Calculated properties

Au2 O5 Pt1 [P21/m] / r²SCAN / E_form -0.27 eV per atom
Cu3 O6 Y2 [P6/mmm] / r2SCAN+U / modulus of rigidity 29 GPa / elastic modulus 78 GPa
Al2 La1 V1 [R-3m], NM calculation / r²SCAN / ρ 5.02 g/cm3 / cohesive energy per atom 4.16 eV per atom / density of states at the Fermi energy 1.048 per eV per atom
B1 F1 Mg2 N2 [R-3m] / r²SCAN / electronic part of the relative permittivity at the r²SCAN level 2.67
Fe1 Mn2 Os1 [P4/mmm] / r²SCAN / ρ 11.17 g/cm3 / E_compound − E_competing phases 101 meV/atom / cohesive energy per atom 4.80 eV per atom / density of states at the Fermi energy 0.77 per eV per atom
Ba2 Ge1 Se5 Tl2 [P-1] / r2SCAN+rVV10 / ρ 6.18 g/cm3 / E_compound − E_competing phases 9 meV/atom / cohesive energy per atom 3.91 eV per atom
Be7 Co2 Ga3 Pt8 [Pmmm], NM calculation / r²SCAN / volume 11.9 Å³/atom
Cu1 Ni4 Se5 [C2/m] / r2SCAN+rVV10 / magnetic moment per atom 0.00 μ_B/atom
CoF3 [I4/mcm] / r2SCAN+U / magnetic moment per atom 0.00 μ_B/atom
Au2 Co1 Fe1 [P4mm] / r²SCAN / maximum local magnetic moment 3.16 μ_B / magnitude of the spin polarization at the Fermi level 15 %
Ga3 N4 Sc1 [Pmn21] / r²SCAN / E_form -0.97 eV per atom
SrCu2O2 [I41/amd], no spin / r²SCAN / calculated direct band gap 2.12 eV [measured: SrCu2O2 (tetragonal, I41/amd): band gap 3.3 eV (direct)]